DFT results

Task: estimate the PBEsol+U result for V3SnO8 [P1, triclinic] (remark: signs depend on the cell's orientation).
Answer: piezoelectric charge constant (d21) -0.5 pC/N, piezoelectric charge constant (d22) -0.1 pC/N, piezoelectric charge constant (d23) -0.3 pC/N, piezoelectric charge constant (d24) -1.9 pC/N, piezoelectric charge constant (d25) -0.4 pC/N and piezoelectric charge constant (d26) 2.5 pC/N

Q: What does r2SCAN meta-GGA give for ordered ZnSe0.8S0.2 [P3m1, trigonal] (remark: signs depend on the cell's orientation)?
A: The piezoelectric charge constant (d15) is 2.0 pC/N, the piezoelectric charge constant (d22) is -0.6 pC/N, the piezoelectric charge constant (d31) is 0.6 pC/N and the piezoelectric charge constant (d33) is -0.8 pC/N.

Task: estimate the r2SCAN+U and HSE06 result for SnCrGeO6 [P42nm, tetragonal] (remark: signs depend on the cell's orientation).
Answer: piezoelectric charge constant (d15) -38.3 pC/N, piezoelectric charge constant (d31) -0.1 pC/N and piezoelectric charge constant (d33) 0.3 pC/N

Q: What does r2SCAN meta-GGA give for ordered In0.5Al0.5N [Pna21, orthorhombic] (remark: signs depend on the cell's orientation)?
A: The piezoelectric charge constant (d15) is -5.6 pC/N, the piezoelectric charge constant (d24) is -4.9 pC/N, the piezoelectric charge constant (d31) is -2.5 pC/N, the piezoelectric charge constant (d32) is -2.8 pC/N and the piezoelectric charge constant (d33) is 5.4 pC/N.

Q: What does r2SCAN+U and HSE06 give for LiCrP2O7 [P21] (remark: signs depend on the cell's orientation)?
A: The piezoelectric charge constant (d14) is 1.7 pC/N, the piezoelectric charge constant (d16) is 1.7 pC/N, the piezoelectric charge constant (d21) is 0.6 pC/N, the piezoelectric charge constant (d22) is 0.9 pC/N, the piezoelectric charge constant (d23) is 2.0 pC/N and the piezoelectric charge constant (d25) is 1.6 pC/N.

Task: estimate the r2SCAN meta-GGA result for AlIn2P3 [I-4m2, tetragonal] (remark: signs depend on the cell's orientation).
Answer: piezoelectric charge constant (d15) 0.2 pC/N and piezoelectric charge constant (d31) 0.3 pC/N

Q: What does r2SCAN+U and HSE06 give for ScNi2BiO6 [R3, rhombohedral] (remark: signs depend on the cell's orientation)?
A: The piezoelectric charge constant (d11) is -0.2 pC/N, the piezoelectric charge constant (d14) is -0.5 pC/N, the piezoelectric charge constant (d15) is -3.4 pC/N, the piezoelectric charge constant (d22) is -1.3 pC/N, the piezoelectric charge constant (d31) is -0.5 pC/N and the piezoelectric charge constant (d33) is 3.5 pC/N.

Task: estimate the r2SCAN meta-GGA result for AgMgPO4 [I-4] (remark: signs depend on the cell's orientation).
Answer: piezoelectric charge constant (d14) -8.4 pC/N, piezoelectric charge constant (d15) 0.5 pC/N, piezoelectric charge constant (d31) 3.0 pC/N and piezoelectric charge constant (d36) -13.1 pC/N

Q: What does r2SCAN+rVV10 and r2SCAN give for Ga2Te2Se [Cc, monoclinic] (remark: signs depend on the cell's orientation)?
A: The piezoelectric charge constant (d11) is 2.0 pC/N, the piezoelectric charge constant (d12) is 0.7 pC/N, the piezoelectric charge constant (d13) is -0.2 pC/N, the piezoelectric charge constant (d15) is 3.3 pC/N, the piezoelectric charge constant (d24) is 4.1 pC/N and the piezoelectric charge constant (d26) is -0.4 pC/N.

Q: What does r2SCAN meta-GGA give for BiYO3 [R3c, rhombohedral] (remark: signs depend on the cell's orientation)?
A: The piezoelectric charge constant (d15) is -124 pC/N, the piezoelectric charge constant (d22) is -57.3 pC/N, the piezoelectric charge constant (d31) is -17.4 pC/N and the piezoelectric charge constant (d33) is -19.8 pC/N.

Task: estimate the r2SCAN+U and HSE06 result for huntite-type TbFe3B4O12 (remark: signs depend on the cell's orientation).
Answer: piezoelectric charge constant (d11) -9.0 pC/N and piezoelectric charge constant (d14) 17.3 pC/N

Task: estimate the r2SCAN+rVV10 and r2SCAN result for BaAs2 [Pc, monoclinic] (remark: signs depend on the cell's orientation).
Answer: piezoelectric charge constant (d31) -2.1 pC/N, piezoelectric charge constant (d32) -2.8 pC/N, piezoelectric charge constant (d33) 5.0 pC/N and piezoelectric charge constant (d35) 7.2 pC/N

In the lab, SiO2 (P3221) shows a piezoelectric coefficient d14 of 0.73 pC/N (quartz, single crystal, magnitude; sign printed as ±).
Task: estimate the r2SCAN meta-GGA result for α-quartz SiO2 [P3221, trigonal] (remark: signs depend on the cell's orientation).
Answer: piezoelectric charge constant (d11) 2.4 pC/N and piezoelectric charge constant (d14) -0.7 pC/N

Q: What does r2SCAN meta-GGA give for NaPO3NH3 [P63, hexagonal] (remark: signs depend on the cell's orientation)?
A: The piezoelectric charge constant (d14) is -0.4 pC/N, the piezoelectric charge constant (d15) is 10.3 pC/N, the piezoelectric charge constant (d31) is 0.3 pC/N and the piezoelectric charge constant (d33) is 8.8 pC/N.

Q: What does r2SCAN meta-GGA give for Ba3ZnB5O14P [Pmn21, orthorhombic] (remark: signs depend on the cell's orientation)?
A: The piezoelectric charge constant (d15) is 2.8 pC/N, the piezoelectric charge constant (d24) is -10.1 pC/N, the piezoelectric charge constant (d31) is 3.9 pC/N, the piezoelectric charge constant (d32) is -2.4 pC/N and the piezoelectric charge constant (d33) is -1.7 pC/N.

Task: estimate the r2SCAN meta-GGA result for LuYO4 [Cm, monoclinic] (remark: signs depend on the cell's orientation).
Answer: piezoelectric charge constant (d31) -1.7 pC/N, piezoelectric charge constant (d32) 1.1 pC/N, piezoelectric charge constant (d33) 0.4 pC/N and piezoelectric charge constant (d35) -1.0 pC/N

Task: estimate the r2SCAN meta-GGA result for WZrCu6S8 [F-43m, cubic] (remark: signs depend on the cell's orientation).
Answer: piezoelectric charge constant (d14) 6.3 pC/N

Task: estimate the r2SCAN+U and HSE06 result for V4NiCuO12 [C2, monoclinic] (remark: signs depend on the cell's orientation).
Answer: piezoelectric charge constant (d34) -1.4 pC/N and piezoelectric charge constant (d36) -4.9 pC/N

Task: estimate the r2SCAN meta-GGA result for SnRhV [F-43m, cubic] (remark: signs depend on the cell's orientation).
Answer: piezoelectric charge constant (d14) -32.8 pC/N

Q: What does r2SCAN meta-GGA give for In2Zn3O6 [R3m, rhombohedral] (remark: signs depend on the cell's orientation)?
A: The piezoelectric charge constant (d15) is -0.7 pC/N, the piezoelectric charge constant (d22) is -0.7 pC/N, the piezoelectric charge constant (d31) is -0.5 pC/N and the piezoelectric charge constant (d33) is 3.8 pC/N.

Q: What does r2SCAN meta-GGA give for Ga6Ca5O14 [Cmc21, orthorhombic] (remark: signs depend on the cell's orientation)?
A: The piezoelectric charge constant (d15) is -1.1 pC/N, the piezoelectric charge constant (d24) is -2.2 pC/N, the piezoelectric charge constant (d31) is 0.9 pC/N, the piezoelectric charge constant (d32) is -0.8 pC/N and the piezoelectric charge constant (d33) is 0.1 pC/N.

Task: estimate the r2SCAN+rVV10 and r2SCAN result for Mo3WTe2Se6 [P3m1, trigonal] (remark: signs depend on the cell's orientation).
Answer: piezoelectric charge constant (d15) -0.1 pC/N, piezoelectric charge constant (d22) 0.7 pC/N, piezoelectric charge constant (d31) 0.0 pC/N and piezoelectric charge constant (d33) -0.2 pC/N

Task: estimate the r2SCAN meta-GGA result for BiGa2AlB4O12 [C2, monoclinic] (remark: signs depend on the cell's orientation).
Answer: piezoelectric charge constant (d34) -7.2 pC/N and piezoelectric charge constant (d36) 0.4 pC/N

Q: What does r2SCAN meta-GGA give for Mg2Si5N8 [Cc, monoclinic] (remark: signs depend on the cell's orientation)?
A: The piezoelectric charge constant (d31) is 0.4 pC/N, the piezoelectric charge constant (d32) is 0.9 pC/N, the piezoelectric charge constant (d33) is -1.1 pC/N and the piezoelectric charge constant (d35) is 1.4 pC/N.

Task: estimate the r2SCAN and HSE06 result for Li3Nb4O12 [P1] (remark: signs depend on the cell's orientation).
Answer: piezoelectric charge constant (d11) -12.3 pC/N, piezoelectric charge constant (d12) 10.4 pC/N, piezoelectric charge constant (d13) 0.3 pC/N, piezoelectric charge constant (d14) -25.4 pC/N, piezoelectric charge constant (d15) -38.3 pC/N and piezoelectric charge constant (d16) -33.9 pC/N

Task: estimate the r2SCAN+rVV10 and r2SCAN result for Sn2CdBeAs4 [I-4, tetragonal] (remark: signs depend on the cell's orientation).
Answer: piezoelectric charge constant (d14) 0.1 pC/N, piezoelectric charge constant (d15) 0.4 pC/N, piezoelectric charge constant (d31) 0.8 pC/N and piezoelectric charge constant (d36) 1.2 pC/N

Q: What does r2SCAN meta-GGA give for B4C [Cm] (remark: signs depend on the cell's orientation)?
A: The piezoelectric charge constant (d11) is 0.2 pC/N, the piezoelectric charge constant (d12) is -0.2 pC/N, the piezoelectric charge constant (d13) is 0.0 pC/N, the piezoelectric charge constant (d15) is 0.4 pC/N, the piezoelectric charge constant (d24) is 1.3 pC/N and the piezoelectric charge constant (d26) is -1.2 pC/N.

Task: estimate the r2SCAN meta-GGA result for Au3P11 [Cm, monoclinic] (remark: signs depend on the cell's orientation).
Answer: piezoelectric charge constant (d31) 0.2 pC/N, piezoelectric charge constant (d32) 0.4 pC/N, piezoelectric charge constant (d33) 3.2 pC/N and piezoelectric charge constant (d35) -3.4 pC/N

Task: estimate the r2SCAN meta-GGA result for Cs3B6H12Se4Br [P63mc, hexagonal] (remark: signs depend on the cell's orientation).
Answer: piezoelectric charge constant (d15) -0.5 pC/N, piezoelectric charge constant (d31) -1.4 pC/N and piezoelectric charge constant (d33) 4.5 pC/N

Q: What does r2SCAN+U and HSE06 give for V2FeSe4 [Cm, monoclinic] (remark: signs depend on the cell's orientation)?
A: The piezoelectric charge constant (d11) is -4.2 pC/N, the piezoelectric charge constant (d12) is -0.2 pC/N, the piezoelectric charge constant (d13) is 0.6 pC/N, the piezoelectric charge constant (d14) is 2.5 pC/N, the piezoelectric charge constant (d15) is -7.0 pC/N and the piezoelectric charge constant (d16) is -9.2 pC/N.

Task: estimate the r2SCAN meta-GGA result for ordered Sr0.5Ca0.5O2 [C2, monoclinic] (remark: signs depend on the cell's orientation).
Answer: piezoelectric charge constant (d34) -0.2 pC/N and piezoelectric charge constant (d36) -1.0 pC/N

Task: estimate the r2SCAN+U and HSE06 result for VNiAg2S4 [P-42m, tetragonal] (remark: signs depend on the cell's orientation).
Answer: piezoelectric charge constant (d14) 4.6 pC/N and piezoelectric charge constant (d36) 1.3 pC/N